Calculated properties

r2SCAN + T-matrix and Boltzmann transport predicts that Si_Ga in GaInZnO4 [R3m] (ordered structure, +1 charge state, defect concentration 1×10²⁰ cm⁻³, electron-phonon scattering neglected) (remark: this method missed its lab check on dopants that give free carriers; the defect's scattering is probably a little low; the real, disordered material conducts heat much less well) has a mean phonon relaxation rate due to defect scattering at 0.5 THz of 0.0049 ns⁻¹, a mean phonon relaxation rate due to defect scattering at 1 THz of 0.072 ns⁻¹, a mean phonon relaxation rate due to defect scattering at 1.5 THz of 0.37 ns⁻¹, a mean phonon relaxation rate due to defect scattering at 2 THz of 1.4 ns⁻¹, a mean phonon relaxation rate due to defect scattering at 3 THz of 27 ns⁻¹ and a mean phonon relaxation rate due to defect scattering at 4 THz of 12 ns⁻¹. r²SCAN predicts that Ge_Si-Si_i in c-Si (charge 0, Cs symmetry, atom: the defect's Si, with 4 Si and 1 Ge as neighbours) has an ω_E (stiffest axis, all other atoms clamped) of 373 cm-1, a middle principal Einstein frequency of the atom with the rest of the lattice held fixed of 274 cm-1, a ν̃_E (softest axis, all other atoms fixed) of 213 cm-1 and an Einstein wavenumber ν̃_E in the stiffest direction with the remaining atoms held fixed (supercell of 64 sites, one k-point) of 380 cm-1. rev-vdW-DF2 predicts that SiN(C(CH3)(NCH(CH3)2))(CH(CH3)2) on Co(0001) has a net QTAIM charge on the adsorbate of 0.34 e, a ΔΦ upon adsorption (1 adsorbate per 1.33 nm²) of -1.58 eV and a highest harmonic vibrational frequency of the adsorbate of 3144 cm-1. LDA gives perovskite-phase CaTiO3 (film orientation (001), biaxial strain 0%, space group Pnma (No. 62), pseudocubic frame with a ≤ b, single domain, temperature 0 K, constant strain) (remark: the same calculation in r2SCAN+rVV10 missed its lab check; r2SCAN+rVV10 overestimates undoped CaTiO3's permittivity) an effective dielectric constant perpendicular to the film plane over a ±1 MV/cm field range of 145, an induced OOP polarization at a bias field of 1 MV/cm of 12.73 μC/cm2 and an energy stored per unit volume at a through-thickness field of 1 MV/cm of 5.48 J/cm³. r²SCAN predicts that the Re solute–vacancy exchange jump into a neighboring Ru site of Ru [P63/mmc] (d = 2.64 Å, Δ(x, y, z) = (0.33, 0.67, 0.5) in fractional coordinates) (remark: not checked against measurements) has a migration energy E_m of 2.39 eV. HSE06 ΔSCF gives an O atom (bonded to 1 Si at 1.68 Å and 2 Hf at 2.20 to 2.23 Å; 4.1 Å from the defect's centre; at the interface) at an O vacancy with added 2 H (charge +4; 0.9 Å into the amorphous SiO2 from the interface) in a stack of amorphous SiO2 with a monoclinic HfO2(001) overlayer (remark: atoms' shifts narrowly missed their lab check; one small model of the interface; includes a wider rearrangement of the stack; atoms move off their sites; the passivant doesn't stay bonded at the defect; the defect has rebonded away from its first site) an O 1s core-level shift (CLS) referenced to the mean binding energy within the m-HfO2 in the absence of the defect of 2.49 eV. RPBE//rev-vdW-DF2 predicts that the reaction SiI3OC(CH3)(CHC(CH3)(O))* → acac* + SiI3* on Si-terminated PtSi(011) (axes b < a < c) (acac: acetylacetonate) (remark: not checked against measurements; a lower, chelated state may have been missed; a pose with a barely broken bond is lower) has a ΔE_rxn (species adsorbed separately) of -0.65 eV. r2SCAN+SOC + Boltzmann transport with a constant mean free path predicts that CaIn2 [P63/mmc] (r2SCAN structure) (remark: the same calculation in r2SCAN missed its lab check; the mean Hall coefficient's sign depends on the scattering that is assumed; so anisotropic that a polycrystal's value can lie far from the mean) has an ordinary R_H at 295 K (H ∥ a, low-field limit, negative if electron-like) of -3.44 ×10⁻¹⁰ m³/C, a low-field ordinary Hall coeff. (295 K, B ∥ c, n-type negative) of -14.5 ×10⁻¹⁰ m³/C and an orientation-averaged normal Hall coefficient at 295 K (low field, negative for n-type conduction) of -7.12 ×10⁻¹⁰ m³/C. ωB97M-V//ωB97X-D3(BJ) predicts that gaseous CrS (name: chromium monosulfide) has a S 3p weight in the excess-electron MO of the relaxed anion of 70 %, a Cr 3d weight in the excess-electron MO of the relaxed anion of 20 %, a fraction of the relaxed anion's excess-electron orbital outside the occupied free-atom shells of 10 % and an rms radius of the anion orbital holding the extra electron after geometry relaxation of 1.9 Å. HSE06 on r2SCAN geometries gives a Zn atom (bonded to 5 O; 3.79 Å from the defect) at an O vacancy (charge 0; the missing O was bonded to 1 Ga and 2 Zn; nearest metals Zn at 1.6 Å, Ga at 1.6 Å, Zn at 2.2 Å, Zn at 2.6 Å and Ga at 3.3 Å) in non-crystalline In–Ga–Zn oxide with [In]:[Ga]:[Zn] = 1:3:6 (remark: such values missed their lab check; a learned potential made the glass) a C_Q (e²qQ/h) of ⁶⁷Zn of -5.5 MHz. B3LYP-D4/C-PCM gives aqueous Ga(OH)F(H2O)-OGa(OH)2(H2O) (before any attack on the bond shown by the dash, its lowest tautomer has a proton moved) a gallium–oxygen separation along the bond to the leaving group of 1.920 Å. HSE06+rVV10 on r2SCAN+rVV10 geometries predicts that one In atom on suspended single-layer 1T-HfSe2 with a closest-spaced pair of V_Se, one per face (adsorption configuration, supercell of 46 atoms excluding the adatom) has an absolute HOMO level on the vacuum scale, atom side of -4.83 eV and a LUMO energy relative to the vacuum level on the atom's side of -4.56 eV. RPBE on r2SCAN geometries predicts that Cr solute atom at an Ag lattice site, coherent TB on (111), in Ag [Fm-3m] (remark: not checked against measurements) has a segregation energy at the site closest to the fault plane (negative = bound) of 0.004 eV and a minimum segregation energy among sites near the fault, negative if attractive of 0.002 eV. DD-PBE0 on r2SCAN geometries predicts that an extra Zn atom in phosphosilicate glass with one P to eight Si (charge 0, mean over cells) (remark: not checked against measurements; the glass is a bond-switching model; charge or spin leaves the guest in some cells; an electronic state is unsure) has an activation barrier for moving 10 Å from the ground-state site of 2.34 eV. r2SCAN+rVV10 predicts that a slab model of the orthorhombic Pca21 ZrO2 (110) surface (free-standing, 8 cation layers) (bulk spontaneous polarization along [001], 1×2 surface supercell, clean faces) (remark: not checked against measurements; the k-mesh can miss a band edge) has an ionization energy averaged over both surfaces of 5.83 eV, an E_ea averaged over the two sides of 1.84 eV and a calculated VBM–CBM gap (counting any surface states) of 4.0 eV. PBEsol predicts that AlTa3C2 [P63/mmc] (relaxed using the r2SCAN functional) has a specific Sharvin conductance, (0001) plane of 0.0896 ×10¹⁵ S/m², a specific Sharvin conductance, (10-10) plane of 0.108 ×10¹⁵ S/m², a specific Sharvin conductance, (11-20) plane of 0.108 ×10¹⁵ S/m² and a specific Sharvin conductance, (10-11) plane of 0.108 ×10¹⁵ S/m². r2SCAN+rVV10 gives the reaction O-SiH2I* + OH → O-SiH2(OH)* + I (ligand's substitution by a radical; following O-H* + SiH2I2 → O-SiH2I* + HI; the grafted Si is bonded to one O of the surface) on hydroxylated (101) surface of α-cristobalite SiO2, 4.9 OH nm⁻², all single silanols (periodic surface cell, 1.63 nm²) (remark: not checked against measurements; no saddle was found) an activation barrier relative to the start of the reaction pathway of 0.00 eV and an overall activation energy, largest rise from any state to a later one, with desorption included of 0.24 eV. optB88-vdW//rev-vdW-DF2 predicts that the decomposition of Al(CH3)* to Al* + CH3* over Cu(111) (remark: the same calculation in rev-vdW-DF2 missed its lab check) has a barrier height from the adsorbed reactant to the transition state of 1.49 eV. HSE06 gives interstitial O in a stack of orthorhombic Hf0.5Zr0.5O2 between W(001) electrodes (2.9 Å inside the electrode from interface 1, 7.5×10¹³ per cm²) (remark: one site in one model) a Bader partial charge of O of -1.36 e. r2SCAN+rVV10 predicts that a single Si atom adsorbed on the pristine β-Si3N4(0001) surface (remark: not checked against measurements; the surface is metastable, as it has a lower form; one such structure, met by chance) has an adsorption energy vs. the gas-phase atom in the incorporated or restructured geometry of -5.536 eV. B2GP-PLYP-D3(BJ)//ωB97X-D3(BJ) predicts that the process e⁻ + Si(SiH3)F2 → SiF2 + SiH3⁻ (dissociative attachment, gas phase) (remark: not checked against measurements) has a thermodynamic threshold (T = 0 K) of -0.01 eV. ωB97M-V/SMD//B3LYP-D4 predicts that the aqueous reaction HF + H2F2O2Si2 (SMILES F[Si]1(F)O[SiH2]O1) → SiF3(OSiH2OH) (undissociated solutes at 1 mol L⁻¹ in pure water, no explicit solvent molecules) (remark: checked against only a few measurements; the continuum hydrates HF too weakly) has a ΔG at 25 °C of -127.2 kJ mol⁻¹ and a change in electronic energy on reaction of -160.2 kJ mol⁻¹. r²SCAN gives an O atom (neighbours Ga at 1.81 Å (which has 4 O), In at 2.01 Å (4 O), Zn at 2.02 Å (4 O); 1.88 Å from the defect) at an O vacancy (charge +2; the missing O was bonded to 2 In, 1 Ga and 1 Zn; nearest metals Ga at 2.1 Å, Zn at 2.4 Å, In at 2.4 Å, In at 2.6 Å and Ga at 3.2 Å) in non-crystalline In–Ga–Zn oxide with [In]:[Ga]:[Zn] = 2:1:2 (remark: such values missed their lab check; a learned potential made the glass) a NQCC C_Q for ¹⁷O of 5.22 MHz and an asymmetry parameter of the nuclear quadrupole interaction of 0.30. PBE0-D3(BJ)/SMD//B3LYP-D4 with no outer waters gives the reaction [Mo(H2O)6]³⁺ + H2PO4⁻ ⇌ [Mo(H2PO4)(H2O)5]²⁺ + H2O in aqueous solution (ligand, in any protonation state: phosphate) (remark: the same calculation in ωB97M-V/SMD missed its lab check; the method's mean absolute error on like measurements is 8.8 log units) a log₁₀ K_bind (25 °C) of 11.1. HSE06 (relaxed in HSE06) predicts that H_i defect in amorphous In-Ga-Zn oxide, cation ratio In:Ga:Zn = 4:1:1 (avg. over sites) (remark: a learned potential made the glass; not checked against measurements) has a lowest single-step proton hopping barrier between O atoms, charge state +1 of 0.57 eV. ωB97X-D3(BJ) predicts that gaseous BH2CH3 has a permanent dipole moment of 0.71 D. collision-limit rate theory on r2SCAN-D4//ωB97X-D3(BJ) predicts that the vapor-phase ligand metathesis of MoO2I2 with AlCl3 giving MoO2ClI and AlCl2I (remark: not checked against measurements; no saddle was found, and the real rate may be far lower) has a log10 of an upper limit on the rate constant (cm³ molecule⁻¹ s⁻¹) at 100 °C in the high-pressure limit of -10.6, a log10 of an upper limit on the rate constant (cm³ molecule⁻¹ s⁻¹) at 200 °C in the high-pressure limit of -10.3, a log10 of an upper limit on the rate constant (cm³ molecule⁻¹ s⁻¹) at 300 °C in the high-pressure limit of -10.1 and a log10 of an upper limit on the rate constant (cm³ molecule⁻¹ s⁻¹) at 400 °C in the high-pressure limit of -9.9. r²SCAN predicts that an O atom (bonded to 3 In and 1 Zn; 3.15 Å from the defect) at an O vacancy holding one H (charge -1; as H on metal; the missing O was bonded to 3 In and 1 Zn; nearest metals In at 2.0 Å, In at 2.1 Å, Zn at 2.3 Å, In at 2.5 Å and Zn at 3.3 Å) in non-crystalline In–Ga–Zn oxide with [In]:[Ga]:[Zn] = 2:1:1 (remark: such values missed their lab check; a learned potential made the glass; it may ionize in a larger cell; metals trap two of the electrons, and in HSE06 such forms are almost never as stable as charge +1; includes a lasting rearrangement of the glass) has a NQCC C_Q for ¹⁷O of 2.52 MHz and an asymmetry parameter of the nuclear quadrupole interaction of 0.40. r2SCAN+rVV10 gives a rutile-type TiO2–SnO2 superlattice with (100) interfaces (5:1 cation layers per repeat, no external stress) (remark: not checked against measurements; the rutile cell can't hold a distortion that may lower it) an excess energy over the rutile end members, 0.833 TiO2 + 0.167 SnO2 of 36.5 meV per formula unit. r2SCAN-D4/SMD//B3LYP-D4 gives the oxidation of the Ge–Si bond in the SiGe cluster model Ge(SiH3)F2-SiH3 by H2O2 in aqueous solution (explicit solvation by 3 extra waters, 1 molar etchant, oxidation in more than one elementary step) (remark: this method missed its lab check; a structure keeps a stray imaginary mode) a Gibbs energy ΔG of the post-reactive complex relative to the reactants at infinite separation (25 °C) of -430.9 kJ mol⁻¹. HSE06 predicts that a V_O + NH complex near the a-Al2O3/a-InGaZnO4 interface (d_int = 0.4 Å (in a-Al2O3, from interface #2)) (remark: one site in one model; a metastable level; the passivant doesn't stay bonded at the defect; this method missed its lab check) has a thermodynamic transition level ε(+2/+1) relative to the valence band maximum of amorphous InGaZnO4 of 1.62 eV and a thermodynamic transition level ε(+1/0) relative to the valence band maximum of amorphous InGaZnO4 of 1.31 eV. r2SCAN+rVV10 predicts that HfCl4 adsorbed on hydroxylated monoclinic HfO2(-111), with 2.3 terminal OH, 2.3 bridging OH and 2.3 H2O per nm² (intact molecule, surface coverage 0.76 nm^-2) (remark: a bond of the surface opens) has a shortest Cl-Hf bond length between adsorbate and surface of 2.69 Å, a shortest Hf-O bond length between adsorbate and surface of 2.11 Å, a shortest O-H···Cl hydrogen bond length, from surface H to acceptor Cl of 2.12 Å and a largest-magnitude change in Hf-Cl bond length on adsorption (signed) of 0.217 Å.